MgCu2SiTe4 (I-42m, no. 121) / HSE06 / calculated band gap 1.64 eV